crystal, space group, system, functional, result
HfZrTi2Si4, "Pm, no. 6", +0.75% biaxial strain in the (010) plane, DFT-PBEsol, longest Hf bond length in the first coordination shell 2.864 Å; strain component in the direction normal to (010) -0.562 %
HfTiO4, "P21, no. 4", -1.5% biaxial strain in the (001) plane, DFT-PBEsol, longest Hf bond length in the first coordination shell 2.211 Å